{"formula": "SiO2 on Si(001) (model 3)", "case": "Si atom (bonded to 4 O at 1.60 to 1.63 Å; 1.1 Å into the amorphous SiO2 from the interface) in a stack", "xc": "PBEsol ΔSCF on HSE06 geometries", "remark": "atoms' shifts narrowly missed their lab check; one small model of the interface; the frozen core made Si's shifts 12% too large in test molecules; includes this model's interface dipole", "core-level shift (CLS) of Si 2p from its mean binding energy at interior sites of the silicon layer [eV]": 3.29, "initial-state ΔBE(Si 2p) vs. mean line in the Si interior [eV]": 1.44, "final-state screening component of the Si 2p XPS shift from the mean line in the bulk-like region of the Si [eV]": 1.85}